DFT results

Q: What does PET-MAD-S 1.6+D3(BJ) (machine-learned potential) give for monoclinic Br8 Mg1 Pb2 Zn1 in C2/m, #12 (-3% uniaxial strain along [010])?
A: The energy relative to the unstrained cell is 3.934 meV/atom and the uniaxial stress, positive in tension is -1.405 GPa.

Q: What does r2SCAN+D3(BJ) give for monoclinic Mo1 Te6 V2 in C2/m, #12 (-0.75% uniaxial strain along [010])?
A: The energy relative to the unstrained cell is 0.553 meV/atom and the uniaxial stress, positive in tension is -0.838 GPa.

Q: What does DFT (r2SCAN) give for orthorhombic Al1 N2 Sc1 in Pmmn, #59 (+3% uniaxial strain along [100])?
A: The energy relative to the unstrained cell is 12.44 meV/atom and the uniaxial stress, positive in tension is 13.29 GPa.

Q: What does HISS give for L10 MnAl (-0.5% uniaxial strain along [100]) (remark: doubtful)?
A: The energy relative to the unstrained cell is 0.258 meV/atom and the uniaxial stress, positive in tension is -0.820 GPa.

Q: What does PET-OMat-S (machine-learned potential) give for tetragonal Cu2 Sc3 Zr1 in P4/mmm, #123 (+2.4% biaxial strain in the (001) plane)?
A: The energy relative to the unstrained cell is 6.506 meV/atom and the mean in-plane stress, positive in tension is 2.232 GPa.

Q: What does DFT (r2SCAN) give for AlSb in P63/mmc (-2% biaxial strain in the (0001) plane) (remark: doubtful)?
A: The energy relative to the unstrained cell is 4.639 meV/atom.

Q: What does DFT (r2SCAN) give for trigonal Li2 S3 Se1 Ta2 in P3m1, #156 (+0.75% uniaxial strain along [1-100])?
A: The energy relative to the unstrained cell is 0.532 meV/atom and the uniaxial stress, positive in tension is 1.384 GPa.

Task: estimate the CHGNet 0.3.0 (machine-learned potential) result for tetragonal Al1 Ga3 N4 in I4̄2m, #121 (-4.5% uniaxial strain along [001]).
Answer: energy relative to the unstrained cell 6.010 meV/atom and uniaxial stress, positive in tension -3.348 GPa

Q: What does GFN1-xTB (tight binding) give for trigonal Ge1 Si1 in P3̄m1, #164 (+0.75% biaxial strain in the (0001) plane)?
A: The energy relative to the unstrained cell is 1.317 meV/atom and the mean in-plane stress, positive in tension is 1.223 GPa.

Q: What does DFT (r2SCAN) give for beta-Ge3N4 in P63/m (-1% biaxial strain in the (10-10) plane)?
A: The energy relative to the unstrained cell is 2.878 meV/atom and the mean in-plane stress, positive in tension is -3.774 GPa.

Task: estimate the r2SCAN+D3(BJ)-ATM result for beta-InSe in P6₃/mmc, #194 (-1% uniaxial strain along [1-100]).
Answer: energy relative to the unstrained cell 0.561 meV/atom and uniaxial stress, positive in tension -0.604 GPa

Q: What does DFT (r2SCAN) give for orthorhombic Br1 Cl2 Cs2 Cu2 I1 in Amm2, #38 (+4.5% uniaxial strain along [001], other dimensions held)?
A: The energy relative to the unstrained cell is 4.835 meV/atom and the uniaxial stress, positive in tension is 0.983 GPa.

Q: What does optPBE-vdW give for Zn2GaPN4 in I-4 (+1% biaxial strain in the (001) plane)?
A: The energy relative to the unstrained cell is 1.546 meV/atom and the mean in-plane stress, positive in tension is 2.286 GPa.

Q: What does Stillinger-Weber (force field) give for HgCd4STe4 in R3m (+1.6% biaxial strain in the (0001) plane)?
A: The energy relative to the unstrained cell is 4.330 meV/atom and the mean in-plane stress, positive in tension is 1.334 GPa.

Task: estimate the CHGNet 0.3.0 (machine-learned potential) result for In3AlP2As2 in P3m1 (-4.5% uniaxial strain along [1-100], other dimensions held).
Answer: energy relative to the unstrained cell 9.049 meV/atom and uniaxial stress, positive in tension -2.704 GPa

Q: What does r2SCAN+D3(BJ) give for monoclinic Mo1 S1 Te1 in Cm, #8 (-3% uniaxial strain along [010])?
A: The energy relative to the unstrained cell is 10.62 meV/atom and the uniaxial stress, positive in tension is -5.335 GPa.